Calculated properties

At the rev-vdW-DF2 level, the reaction Ru(cymene)(chd)(g) + 8 N2H4(g) → Ru(s) + 16 HCN(g) + 19 H2(g) (chd: 1,3-cyclohexadiene, cymene: p-cymene) (remark: this method missed its lab check, putting depositions too far uphill) shows a reaction energy without zero-point or thermal corrections of 20.32 eV, a Gibbs free energy of reaction at 200 °C and 1 bar partial pressure of each gas of -2.49 eV, a Gibbs free energy of reaction at 300 °C and 1 bar partial pressure of each gas of -6.16 eV and a Gibbs free energy of reaction at 400 °C and 1 bar partial pressure of each gas of -9.87 eV.
At the rev-vdW-DF2 level, the reaction Mo((CH3)3CN)2(N(CH3)2)2(g) → Mo(s) + (CH3)3CNH2(g) + CH3C(CH2)CH3(g) + 2 CH3NCH2(g) + 1/2 H2(g) + 1/2 N2(g) (remark: this method missed its lab check, putting depositions too far uphill) shows a reaction energy without zero-point or thermal corrections of 2.43 eV, a Gibbs free energy of reaction at 200 °C and 1 bar partial pressure of each gas of -0.84 eV, a Gibbs free energy of reaction at 300 °C and 1 bar partial pressure of each gas of -1.45 eV and a Gibbs free energy of reaction at 400 °C and 1 bar partial pressure of each gas of -2.06 eV.
At the RPBE//rev-vdW-DF2 level, the reaction Rh(EtCp)(chd)(g) + 26 HCOOH(g) → Rh(s) + 39 CO(g) + 43/2 H2(g) + 13 H2O(g) (chd: 1,3-cyclohexadiene) (remark: this method missed its lab check, putting depositions too far uphill) shows a reaction energy without zero-point or thermal corrections of 35.03 eV, a Gibbs free energy of reaction at 200 °C and 1 bar partial pressure of each gas of -3.14 eV, a Gibbs free energy of reaction at 300 °C and 1 bar partial pressure of each gas of -9.72 eV and a Gibbs free energy of reaction at 400 °C and 1 bar partial pressure of each gas of -16.31 eV.